DFT results

Formula & Symmetry & Case & Functional & Average first-neighbour Mg–As interatomic distance [Å] & Average first-neighbour Zn–As interatomic distance [Å] \\
\hline
Mg$_x$Zn$_{1-x}$SiAs$_2$ (x = 0.367) & I-42d & substitutionally disordered alloy & r2SCAN meta-GGA & 2.57 & 2.47 \\